Q: What does r2SCAN+rVV10 give for HBr adsorbed on aminated monoclinic HfO2(001), with 3.8 bridging NH2 and 3.8 bridging OH per nm² (coverage 0.95 per nm², reacted: split into Br (on Hf) and H (on O), 1 Br-H bond opened) (remark: not checked against measurements; the surface is metastable, as it has a lower form; other products may be lower)?
A: The reactive adsorption energy from the gas (negative if exothermic) is -1.54 eV.

Task: estimate the optB88-vdW//rev-vdW-DF2 result for *RuOF → *RuO + *F on Ru(0001) predosed with boron to 23.6 atoms nm⁻² (1.02 nm² cell) (remark: this method puts whole depositions too far uphill; a pose with a barely broken bond is lower; an adsorbed state may be short-lived; the surface itself rearranges; the layer rearranges into a lower form than its reference; the layer has a lower arrangement that the search missed; the search may have missed a lower arrangement of the layer).
Answer: reaction energy (each species adsorbed separately) -0.97 eV

Q: What does r2SCAN on HSE06 geometries give for the hydrogen–vacancy complex (H(i)–Va(O)) in HfO4Zr (Pc, monoclinic) (polar orthorhombic phase, Hf and Zr in alternate (001) planes, charge -2, spin 1/2, on the O site with 1 Hf and 2 Zr at a mean 2.11 Å, about C1 symmetry, nucleus: Hf with 7 O at 2.05 to 2.24 Å, 3.55 Å from the atom with the most spin)?
A: The net spin on the atom (in its Voronoi cell) is 0.003 electrons.

Q: What does PBEsol give for Mo on Zr's site in rock-salt ZrN (Fm-3m) (remark: not checked against measurements)?
A: The isotropic principal value of the elastic dipole (positive if it expands the crystal) is -6.7 eV.

Q: What does HSE06 give for zirconium-site lithium in monoclinic O2Zr (net spin 1 μB at charge 0 and 0 μB at charge -1) (remark: such values missed their lab check)?
A: The relaxation energy (charge 0, from the geometry of charge -1) is 1.43 eV, the Huang Rhys factor (charge 0, from the geometry of charge -1) is 36, the effective phonon energy (charge 0, along the 0/-1 configuration coordinate) is 35 meV, the relaxation energy (charge -1, from the geometry of charge 0) is 1.59 eV, the Huang Rhys factor (charge -1, from the geometry of charge 0) is 40 and the effective phonon energy (charge -1, along the 0/-1 configuration coordinate) is 36 meV.

Task: estimate the rev-vdW-DF2 result for single Cu adatom on a freestanding 1T-HfS2 monolayer (remark: depends on the cell's size; not checked against measurements).
Answer: binding energy of the free neutral atom to the sheet (positive if bound) 2.58 eV

Task: estimate the r2SCAN + T-matrix and Boltzmann transport result for carbon-site selenium in 4H-CSi (4H polytype, hexagonal (h) C site, charge +2, no free-carrier scattering, 1e20 defects/cm³, 300 K, relaxation-time approximation) (remark: this method missed its lab check on dopants that give free carriers; the defect's scattering is probably a little low).
Answer: phonon frequency (below which 50% of the heat is carried) 2.6 THz and phonon mean free path (below which 50% of the heat is carried) 1600 nm

Task: estimate the r2SCAN result for an O atom (bonded to 2 In and 1 Ga; 3.24 Å from the defect) at an O vacancy (charge 0; the missing O was bonded to 1 In, 1 Ga and 1 Zn; nearest metals In at 1.7 Å, Ga at 1.7 Å, Zn at 2.4 Å, Ga at 3.0 Å and Zn at 3.7 Å) in amorphous InGaZnO4 of low density (4.75 g/cm³) (remark: not checked against measurements; a learned potential made the glass; with the core hole its sign may differ).
Answer: initial-state O 1s binding-energy shift (relative to its element's mean in the defect-free film) -0.23 eV and initial-state O 1s binding-energy shift (relative to the same atom without the defect) -0.07 eV